Calculated properties

Compound  Space group  Case  Theory  Remark  Result
bixbyite In$_2$O$_3$  -  zinc–hydrogen complex (Zn$_{In}$–H$_{i}$), In site surrounded by 6 O atoms averaging 2.19 Å away, m$_{tot}$(q = +1) = 1 μB, m$_{tot}$(q = 0) = 0 μB, q = +1 not in its ground-state configuration  HISS  the host also self-traps holes; such values missed their lab check  E$_{opt}$ (vertical), hole photoionization to the valence band from charge +1 2.30 eV
quartz (SiO$_2$)  P3$_2$21  technetium dopant on a silicon site (Tc$_{Si}$), net magnetization 4 μB (q = -1), 3 μB (q = -2)  hybrid DFT (HSE06)  such energies were too low in their lab check  vertical optical transition energy for electron ionization at q = -2 1.73 eV; vertical emission energy for radiative capture of a hole by the defect in charge state -2 6.09 eV
ordered Hf$_{0.5}$Zr$_{0.5}$O$_2$  Pc  aluminum dopant on a hafnium site (Al$_{Hf}$), net magnetization 2 μB (q = +1), 1 μB (q = 0)  DD-r2SCAN  the same atoms are lower as another defect; the host also self-traps holes; such values missed their lab check  E$_{opt}$ (vertical), hole photoionization to the valence band from charge +1 2.50 eV
m-HfO$_2$  -  vacancy–vacancy complex (Va$_{O}$–Va$_{O}$), at O sites with 4 Hf neighbors (average 2.20 Å) and 4 Hf neighbors (average 2.20 Å), spin moment 0 μB in the 0 charge state and 1 μB in the -1 charge state, with the 0 charge state in a metastable structure  DFT (r2SCAN)  such energies were too low in their lab check  vertical optical transition energy for electron ionization at q = -1 1.24 eV